DFT results

1. carbon impurity at the CSL Σ3 (111)[11̄0] symmetric tilt boundary in face-centred cubic iridium, one solute atom per 0.77 nm²: PBEsol (remark: only its sign in r2SCAN was checked against measurements) ΔW_sep per solute atom (Rice-Wang), solute at the most stable site of either fracture surface, negative for embrittlement -2.18 eV
2. interstitial O at the coincidence interface of tetragonal MoSi2(110) with Ti(0001), one solute atom per 0.71 nm², matched at 4:9 surface cells, rotated by 0.1°, Ti strained by 2.8% and 2.5%: RPBE (remark: the same calculation in r2SCAN missed its lab check; an idealized interface, with no sites tried inside the Ti; the conductor would break within itself first) Rice-Wang change in work of separation per solute atom, solute on the Ti fracture surface (negative if embrittling) -1.58 eV
3. Ni at the Mo(001)/TiN(001) coincidence interface, one solute atom per 0.79 nm², matched at 8:9 surface cells, rotated by 45°, TiN strained by -0.7% and -0.7%: PBEsol (remark: the same calculation in r2SCAN missed its lab check; an idealized interface, with no sites tried inside the TiN) Rice-Wang change in work of separation per solute atom, solute on the TiN fracture surface (negative if embrittling) 4.00 eV
4. O at the Σ11 (332)[1-10] symmetric tilt grain boundary in bcc Mo, one solute atom per 0.93 nm²: RPBE (remark: only its sign in r2SCAN was checked against measurements) ΔW_sep per solute atom (Rice-Wang), solute at the most stable site of either fracture surface, negative for embrittlement -1.34 eV
5. Ta solute at the Σ5(310)[001] STGB in fcc Cu, one solute atom per 0.81 nm²: RPBE (remark: only its sign in r2SCAN was checked against measurements) ΔW_sep per solute atom (Rice-Wang), solute at the most stable site of either fracture surface, negative for embrittlement 0.50 eV
6. interstitial C at the coincidence interface of B20 CoSi(001) with Ru(0001), one solute atom per 0.96 nm², matched at 5:15 surface cells, rotated by 11.6°, Ru strained by 2.5% and -1.4%: RPBE (remark: the same calculation in r2SCAN missed its lab check; an idealized interface, with no sites tried inside the Ru; the interface was relaxed in a higher electronic state; the host has moments that may be an artifact; the conductor would break within itself first) Rice-Wang change in work of separation per solute atom, solute on the CoSi fracture surface (negative if embrittling) 0.62 eV
7. W-doped (202̄1)[12̄10] symmetric tilt GB in hcp Ru, one solute atom per 0.72 nm²: r2SCAN (remark: only its sign was checked against measurements; the host has moments that may be an artifact) Rice-Wang strengthening energy per solute atom (positive = strengthening, negative = embrittling), solute left at its as-cleaved site 0.33 eV, work of separation with solute minus that without, per area (solute not moved to another surface site after cleavage) 0.07 J m-2
8. sulfur impurity at the CSL Σ9 (221)[11̄0] symmetric tilt boundary in fcc rhodium, one solute atom per 0.87 nm²: RPBE (remark: only its sign in r2SCAN was checked against measurements) ΔW_sep per solute atom (Rice-Wang), solute at the most stable site of either fracture surface, negative for embrittlement -1.88 eV
9. Sn at the Cu(111)/TaN(0001) coincidence interface with N-terminated WC-type TaN, one solute atom per 0.66 nm², matched at 4:3 surface cells, rotated by 30°, TaN strained by -0.6% and -0.6%: RPBE (remark: the same calculation in r2SCAN missed its lab check; an idealized interface, with no sites tried inside the TaN; the fracture surfaces are metastable) Rice-Wang change in work of separation per solute atom, solute on the TaN fracture surface (negative if embrittling) -1.40 eV
10. interstitial C at the Σ7 (321)[-111] symmetric tilt grain boundary in CsCl-type NiAl, one solute atom per 0.92 nm²: RPBE (remark: not checked against measurements) ΔW_sep per solute atom (Rice-Wang), solute at the most stable site of either fracture surface, negative for embrittlement 0.05 eV
11. P on the Al site at the Σ11 (113)[11̄0] symmetric tilt grain boundary in L1_2 Al₃Sc, one solute atom per 1.11 nm²: RPBE (remark: not checked against measurements) ΔW_sep per solute atom (Rice-Wang), solute at the most stable site of either fracture surface, negative for embrittlement -0.88 eV
12. interstitial O at the Σ5 (310)[001] symmetric tilt grain boundary in θ-CuAl2, one solute atom per 0.91 nm²: RPBE (remark: not checked against measurements) Rice-Wang strengthening energy per solute atom (positive = strengthening, negative = embrittling), solute left at its as-cleaved site 0.00 eV